formula, symmetry, functional, electronic DOS in a window of about ±0.4 eV centered on the Fermi energy [states/eV per atom]
Ba3Zn3Ga, "P-1, No. 2", DFT-r2SCAN, 0.789